Simulation summary

r2SCAN-L gives TiPd2 (I4/mmm) a N(E) within ~0.4 eV of EF of 0.631 states/eV per atom.

vdW-DF gives arsenic on the lead site (AsPb) in inverse perovskite Ba3PbO (sublattice concentration 1/7) (remark: doubtful: it includes the strain energy of another functional's geometry) an energy of substitution of -0.50 eV.

MACE-MPA-0 (machine-learned potential) predicts that titanium on the iron site (TiFe) in Heusler FeCo2Ge (sublattice concentration 1/8) has an energy of substitution of -1.29 eV.

HSE12s predicts that Hf substituting for Gd in GdCu4In (F-43m) (1 in 4) has a calculated HOMO-LUMO gap of 0.000 eV.

r2SCAN+SOC gives a neutral yttrium-site vacancy (VY) in YRhPtSi2 (P4/nmm) (calculated in a cell of 40 atoms) a N(E) within ~0.4 eV of EF of 0.317 states/eV per atom.

PBEsol gives Ti2MoAl3 (100) (Cmmm) (film thickness 8.1 Å) a N(E) within ~0.2 eV of EF of 0.614 states/eV per atom.

N12 gives Ag2ZnSiS2Te2 (Fmm2) an average volume per atom of 24.6 Å³ per atom.

HSEsol gives a (110) thin film of CoGaGe (slab thickness of about 10 Å, indexed in the ordered cell, Co atoms nearest the surface replaced with Ni) a calculated VBM–CBM gap of 0.00 eV.

BEEF-vdW predicts that phosphorus on the boron site (PB) (site 1 of 2) in Ta2CrB6 (P6/mmm) (sublattice concentration 1/24) (remark: doubtful: it includes the strain energy of another functional's geometry) has an energy of substitution of 4.33 eV.

r2SCAN+SOC gives GaGeSb (P-3m1) a N(E) within ~0.4 eV of EF of 0.067 states/eV per atom.

PBEsol predicts that copper on the cobalt site (CuCo) (next to 12 Co) in IrCo7 (Fm-3m) (sublattice concentration 1/28) has a unit cell dimension a of 7.058 Å, a doped-site bond distance d_avg, averaged over the 12 nearest neighbours of 2.513 Å and an atomic volume change ΔΩ/Ω0 of 0.187 %.

AM05 predicts that indium on the zinc site (InZn) (next to 1 Se and 3 Te) in HgZn3SeTe3 (Amm2) (sublattice concentration 1/12) (remark: doubtful: it includes the strain energy of another functional's geometry) has an energy of substitution of 0.78 eV.

PBEsol gives Ba3SrCu2O6 (C2) (remark: doubtful: it relaxed to a cell whose proportions differ from the given one's by over 8%) an average volume per atom of 16.0 Å³ per atom.

r2SCAN+D3(BJ)-ATM predicts that ZrTiPd (P4/mmm) has a N(E) within ~0.2 eV of EF of 0.693 states/eV per atom.

vdW-DF-cx gives iridium on the osmium site (IrOs) in Li4OsH6 (R-3c) (sublattice concentration 1/4) (remark: doubtful: it includes the strain energy of another functional's geometry) an energy of substitution of 0.32 eV.

r2SCAN predicts that NbAsSe (Immm) has an average volume per atom of 19.0 Å³ per atom.

r2SCAN gives Mg4Bi2N (100) (I4/mmm) (film thickness 8.7 Å) a specific surface energy of 0.65 J m⁻².

HSE06 predicts that a (001) thin film of Y2O3 (thickness ≈ 13 Å, Gd substituted for the outermost Y) has a maximum local spin moment of 6.873 Bohr magnetons.

PBEsol gives phosphorus on the nitrogen site (PN) in LaHfNO2 (I2_12_12_1) (sublattice concentration 1/6) an energy of substitution of 2.55 eV.

HSE06 gives a (110) film of MnNi3Ga (about 8 Å thick (on the ordered crystal's own axes), with Pt for the outermost Ni) (remark: doubtful: the cells may differ in a second way, such as a distortion that only some of them made, so their differences needn't come from the stated change) a magnetic moment of 1.20 μB per atom.

PBEsol predicts that germanium on the silicon site (GeSi) in Pd13Si2 (P-1) (sublattice concentration 1/4) has a N(E) within ~0.4 eV of EF of 0.878 states/eV per atom.

HSE06+D3 predicts that Hf3Zr2SSe9 (Cm) has a calculated VBM–CBM gap of 1.13 eV.

WC predicts that ruthenium on the iridium site (RuIr) in rutile IrO2 (sublattice concentration 1/8) has a N(E) within ~0.4 eV of EF of 0.473 states/eV per atom.

optB88-vdW gives As substituting for Se (site 3 of 3) in NbMoSe3Te (P-3m1) (1 in 18) (remark: doubtful: it includes the strain energy of another functional's geometry) an energy of substitution of 1.33 eV.

r2SCAN gives bismuth on the thallium site (BiTl) in TlTe (C2/c) (sublattice concentration 1/16) (remark: doubtful: the k-mesh, or the interpolation on it, may be too coarse) an energy of substitution of 0.50 eV.

r2SCAN+D3(BJ) predicts that HfMoO5 (C2/c) has an enthalpy of formation of -2.73 eV atom⁻¹.

r2SCAN predicts that a neutral nickel-site vacancy (VNi) in YNiB4 (I4/mmm) (24-atom supercell, referenced to the pure elements) has a ΔEf of 2.76 eV.

r2SCAN predicts that Cl substituting for Se in kesterite Cu2ZnSnSe4 (I-4) (1 in 20) (remark: doubtful) has an energy of substitution of 0.11 eV.

r2SCAN gives lanthanum on the calcium site (LaCa) (6-fold site) in Ca4PdO6 (R-3c) (sublattice concentration 1/16) (remark: doubtful) an energy of substitution of 0.11 eV.

HSE06 gives Au2AsPO8 (P-4) a ΘD (elastic) of 352.0 K.

HSE06 gives a neutral phosphorus-site vacancy (VP) (site 5 of 6) in GaB2P3 (P3m1) (calculated in a cell of 48 atoms) a calculated largest energy gap near the Fermi level of 0.264 eV and a calculated HOMO-LUMO gap of 0.000 eV.

r2SCAN predicts that Cr12Sn3Si (Fm-3) has a crystallographic density Dx of 8.085 g/cc, a unit cell dimension a of 9.391 Å, a mean nearest-neighbour (NN) distance of silicon for a coordination number of 12 of 2.513 Å and a mean nearest-neighbour (NN) distance of tin for a coordination number of 12 of 2.664 Å.